Formula, System, Functional, Remark, Result
"thermal ALD of IrSi on Si-terminated IrSi(011) (axes b < a < c) from Ir(Me-amd)(CO)2, then Si3H8", "doses: 10 Pa for 2 s then 100 Pa for 10 s, with 5 s purges, Me-amd: N,N'-dimethylacetamidinate", a mean-field microkinetic model on RPBE//rev-vdW-DF2 (worse than guessing on published processes), "this model missed its lab check; growth from the precursor alone may be false; the precursor already loosens a ligand as it lands; the model has no sink for the precursor's carbon, so any that stays limits growth; no growth of IrSi, with solid C favoured; that may be false, as this functional puts deposition too far uphill; not yet steady", net growth per cycle of iridium at a deposition temperature of 100 °C 0.00 atoms/nm²; net growth per cycle of silicon at a deposition temperature of 100 °C 0.00 atoms/nm²
"thermal ALD of Ir on Ir(111) from IrH(CO)4, then O3, then H2", "doses: 10 Pa for 2 s then 100 Pa for 10 s then 100 Pa for 10 s, with 5 s purges", a mean-field microkinetic model on optB88-vdW//rev-vdW-DF2 (worse than guessing on published processes), "this model missed its lab check; the model has no sink for the precursor's carbon, so any that stays limits growth; saturation is unsure, as dense layers rebuild the surface; unlimited, CVD-like growth from an endless supply of gas", net growth per cycle of iridium at a deposition temperature of 100 °C 7.8 atoms/nm²; net growth per cycle of iridium at a deposition temperature of 200 °C 3100 atoms/nm²; net growth per cycle of iridium at a deposition temperature of 300 °C 130000 atoms/nm²